We ran DFT-r2SCAN on hexagonal ThIrP [No. 194] and found that its formation energy is -1.38 eV per atom.